First-principles data

Calculations on Al(CH3)3* ⟶ Al(CH3)2* + CH3* on Al/Ni-terminated NiAl(110) with a Cp areal density of 3.7 per nm² (supercell area of 1.64 nm²) with r2SCAN+rVV10//rev-vdW-DF2 (remark: this method puts whole depositions too far uphill; it may split as it lands; an adsorbed state may be short-lived) yield a ΔE of reaction with adsorbates at infinite separation of 0.35 eV.
With RPBE//rev-vdW-DF2, we obtain for the elementary step HCOOH* → HCO* + OH* over Rh(111) at a (Cp) precoverage of 1.3 per nm² (supercell area of 1.57 nm²) (remark: not checked against measurements) a ΔE of reaction with adsorbates at infinite separation of 0.28 eV.
Calculations on the reaction Hf-N + H2 → Hf-H + H-N of one molecule with one Hf-N bond in amorphous Hf2Si2O5N2 (at one 2.01 Å bond picked for a low transition state, with the attacked Hf bonded to 3 O and 2 N, and the leaving N to 4 Hf at angles of 96°, 103° and 151° to the bond) with rev-vdW-DF2 on r2SCAN+rVV10 geometries (remark: the same calculation in r2SCAN+rVV10 missed its lab check on reaction energies; a learned potential made the glass; other bonds change too; the search is unsure in glasses with a metal; the attacked bond doesn't fully break) yield an energy of reaction from the separated gas molecule and glass, negative when energetically favored of -0.12 eV.
With rev-vdW-DF2, we obtain for the surface dissociation step CH3N(CH2)CH3* + * → CH3N(CH)CH3* + H* on Al/Ru-terminated RuAl(110) (remark: not checked against measurements) a ΔE of reaction with adsorbates at infinite separation of -0.35 eV.
Calculations on the reaction Si-O + NH3 → Si-NH2 + H-O of one molecule with one Si-O bond in amorphous Y2Si2O7 (at one 1.67 Å bond picked as typical, with the attacked Si bonded to 4 O, and the leaving O to 2 Si at an angle of 123° to the bond) with PBE0-D3(BJ) on r2SCAN+rVV10 geometries (remark: the same calculation in r2SCAN+rVV10 missed its lab check on reaction energies; a learned potential made the glass; other bonds change too; the search is unsure in glasses with a metal) yield an energy of reaction from the separated gas molecule and glass, negative when energetically favored of 1.11 eV.
With HSE06-D3(BJ)//r2SCAN+rVV10, we obtain for the reaction Si2H6(g) → SiH3* + SiH3* (dissociative adsorption; SiH3 goes to the Ga adatom and SiH3 to the N rest atom) at an adatom and the nearest rest atom (bare Ga and bare N) on clean GaN(000-1)-2×2 with Ga adatoms (1.05 nm² cell) (remark: not checked against measurements) an energy change from the separated reactants to the product, at the best site located of -3.96 eV.
Calculations on the reaction CH3* → CH2* + H* (decomposition of an adsorbed fragment; the group's H moves to a surface Ge atom that is three or more bonds from its site) at the two atoms of one dimer (Ge-CH3 and Ge-H) on otherwise adsorbate-free Ge(001)-(2×1) (2.56 nm² supercell) with rev-vdW-DF2//r2SCAN+rVV10 (remark: not checked against measurements; other bonds change too) yield a reaction energy, E(products) − E(reactants) of 0.92 eV.
With PBE0-D3(BJ) on r2SCAN+rVV10 geometries, we obtain for the reaction Si-Si + H2S → Si-SH + H-Si of one molecule with one Si-Si bond in hydrogenated amorphous silicon carbide (SiC:H) with 42% H (modelled as Si40C44H60) (at one 2.21 Å bond picked for a low transition state, with the attacked Si bonded to 1 H, 2 C and 1 Si, and the leaving Si to 3 C and 1 Si at angles of 88°, 100° and 115° to the bond) (remark: the same calculation in r2SCAN+rVV10 missed its lab check on reaction energies; the glass is a bond-switching model; other bonds change too; the attacked bond doesn't fully break) an energy of reaction from the separated gas molecule and glass, negative when energetically favored of 0.90 eV.
With r2SCAN+rVV10, we obtain for the etch step (*O)3SiF + HF(g) + H2O(g) → (*O)2SiF2 + *OH + H2O(g) (HF breaking the Si-O back bond, with H2O as the proton's relay) on amorphous SiO2 with 1.4 × 10¹⁴ free OH groups/cm² (Si site with initial bond lengths Si-F 1.58 Å and Si-O 1.63, 1.63, 1.65 Å, breaking the 1.65 Å bond, 1.45 nm² cell) (remark: not checked against measurements; one patch of a glass that a learned potential made; one site of one small amorphous model; other bonds change too; the surface is metastable, as it has a lower form) a relative energy of the separated products (separated reactants = 0) of -2.12 eV, a final-state energy relative to the separated reactants (products still adsorbed) of -2.65 eV and an E_des of the gaseous product of 0.53 eV.
Calculations on the reaction Ga(CH3)3(g) → Ga(CH3)2* + CH3* (dissociative adsorption; Ga(CH3)2 goes to the As atom and CH3 to the Al atom) at two bonded surface atoms (bare Al and bare As) on GaAs(110) clean surface (1.35 nm² supercell) with r2SCAN+rVV10 (remark: not checked against measurements) yield an E(product) − E(separated reactants) of -1.69 eV.
With r2SCAN+rVV10//rev-vdW-DF2, we obtain for CH3C(CH2)OH* dissociating to CH3C(CH)OH* + H* on Al/Cu-terminated η2-CuAl(001) (b < c < a) (remark: not checked against measurements) a ΔE of reaction with adsorbates at infinite separation of 0.61 eV.
With rev-vdW-DF2, we obtain for the reaction of adsorbed NiCl with adsorbed H to give adsorbed Ni and adsorbed HCl on the Al-terminated (10-11) surface of Ni2Al3 (remark: this method puts whole depositions too far uphill) a ΔE of reaction with adsorbates at infinite separation of 2.36 eV.
With RPBE//r2SCAN+rVV10, we obtain for the etch step Cl(g) → Cl (on the site's own Si and its neighbour Si), with the surface's Si-Si (the named bond) parted (the first reaction of Cl• near the Si-Si dimer bond of (*Si)2(*SiCl)SiCl; doped with As; As in place of a subsurface Si, two bonds from the site) on silicon (100) surface in the 2×1 reconstruction with one chlorine atom at each end of every dimer (cell area 1.18 nm²) (remark: not checked against measurements; a state is metallic, and so sensitive to the k-mesh; for very heavy doping, and the dopant's effect is uncertain by about 0.1 eV; without the halogen atom's spin-orbit coupling) an energy change on forming the product from the separated reactants of -1.72 eV.
With ωB97M-V//r2SCAN+rVV10, we obtain for the reaction OH* + N2H4 → NHNH2* + H2O (surface group's replacement) on hydroxylated wurtzite ZnO(0001), with 5.6 bridging OH per nm² (1.08 nm² cell) (remark: not checked against measurements; the polar slab has an unscreened field; the product isn't quite the equation's) a reaction energy after desorption of the gaseous product, relative to the separated reactants of -0.13 eV, a reaction energy excluding product desorption (separated reactants to adsorbed products) of -1.20 eV and a ΔE_des of the gaseous product of 1.07 eV.
With RPBE//rev-vdW-DF2, we obtain for the reaction Zr(CH3CH(CH2)CH3)Cp2Cl* → ZrCp2Cl* + CH3CH(CH2)CH3* on Al-terminated D023-ZrAl3(110) (remark: this method puts whole depositions too far uphill) a ΔE of reaction with adsorbates at infinite separation of -0.62 eV.
Calculations on the ligand transfer F* + GaCl3 → Cl* + GaFCl2, which hands Cl to a top Li atom (originally bonded to 5 F) on LiF(100) (1.18 nm² cell) with ωB97M-V//r2SCAN+rVV10 (remark: not checked against measurements; the product has a lower form) yield a ΔEr from isolated reactants to desorbed products of 2.29 eV.
With rev-vdW-DF2, we obtain for the bond-breaking step CH2NC* → CH2* + CN* on C54-TiSi2(131) (a < b < c) terminated in Si/Ti (remark: not checked against measurements) a ΔE of reaction with adsorbates at infinite separation of -0.79 eV.
Calculations on the reaction Al(CH3)* → Al* + CH3* on Al/Cu-terminated θ-CuAl2(101) with optB88-vdW//rev-vdW-DF2 (remark: this method puts whole depositions too far uphill) yield a ΔE of reaction with adsorbates at infinite separation of 0.08 eV.
With r2SCAN+rVV10//rev-vdW-DF2, we obtain for CH3C(C)NH2* dissociation to CH3C(C)NH* + H* at the (111) surface of platinum (remark: not checked against measurements) a ΔE of reaction with adsorbates at infinite separation of 0.46 eV.
With rev-vdW-DF2, we obtain for the surface reaction SiCl3N(CH3)2_ads → SiCl2N(CH3)2_ads + Cl_ads on tetragonal MoSi2(110) terminated by both Mo and Si atoms (remark: not checked against measurements) a ΔE of reaction with adsorbates at infinite separation of -0.70 eV.
With RPBE//rev-vdW-DF2, we obtain for the reaction Ta(CH3)NCl2* + H* → TaNCl2* + CH4* on N-terminated ε-TaN(10-11) (remark: this method puts whole depositions too far uphill) a ΔE of reaction with adsorbates at infinite separation of 0.13 eV.
With HSE06-D3(BJ)//r2SCAN+rVV10, we obtain for the etch step (*Ge)SiCl3 + *Ge-Cl → *Ge + *Ge + SiCl4(g) (SiCl4 leaving, with a neighbour's Cl; once the site has reacted with 2 Cl2) on dimerized Si0.5Ge0.5(100)-(2×1) with all dimer atoms singly capped by chlorine (at the Si that starts bonded to Cl at 2.07, Cl at 2.07, Cl at 2.08, Cl at 2.68 and Ge at 2.55 Å, whose 2.55 Å bond breaks, 1.22 nm² cell) (remark: not checked against measurements; includes the strain of a crowded layer; may include the relief of strain in an etched pit; one random arrangement of the alloy) an energy change to the adsorbed products prior to desorption of -1.68 eV.
Calculations on the surface reaction CF3C(O)CC(CF3)O_ads → CC(CF3)O_ads + CF3CO_ads over Ir(100) with rev-vdW-DF2 (remark: not checked against measurements) yield a ΔE of reaction with adsorbates at infinite separation of -0.22 eV.
With optB88-vdW//rev-vdW-DF2, we obtain for the reaction ScI3* + Si* → ScI2* + SiI* on Sc/Si-terminated ScSi(010) (axes c < a < b) (remark: this method puts whole depositions too far uphill) a ΔE of reaction with adsorbates at infinite separation of 1.48 eV.